Simulation summary

VCrB$_{7}$C [Pm, No. 6] | DFT-r2SCAN | DOS near E$_{F}$ (about ±0.2 eV): 0.106 states/eV per atom
InGa$_{2}$As$_{2}$Bi [P3m1, No. 156] | WC | DOS near E$_{F}$ (about ±0.2 eV): 0.184 states/eV per atom
Pb$_{2}$CrReO$_{6}$ [Fm$\bar{3}$m, No. 225] | DFT-r2SCAN | DOS near E$_{F}$ (about ±0.2 eV): 0.632 states/eV per atom | spin polarization ratio near the Fermi energy: 39.01 % | largest local magnetic moment (spin contribution): 2.557 μ_B
Ru$_{7}$Pt [P4/mmm, No. 123] | DFT (LDA) | DOS near E$_{F}$ (about ±0.2 eV): 1.756 states/eV per atom | spin polarization ratio near the Fermi energy: 0.55 % | largest local magnetic moment (spin contribution): 0.401 μ_B
HfTa$_{3}$ [Cmmm, No. 65], -1.5% [001] uniaxial strain | WC | DOS near E$_{F}$ (about ±0.2 eV): 1.475 states/eV per atom
WVO4 [Cmmm] | DFT-PBE | DOS near E$_{F}$ (about ±0.2 eV): 0.443 states/eV per atom | spin polarization ratio near the Fermi energy: 58.85 % | largest local magnetic moment (spin contribution): 1.676 μ_B
CoVSe$_{4}$ [Cmmm, No. 65] | TPSS | DOS near E$_{F}$ (about ±0.2 eV): 0.712 states/eV per atom
ZrNb$_{5}$ [P2/m, No. 10] | AM05 | DOS near E$_{F}$ (about ±0.2 eV): 1.499 states/eV per atom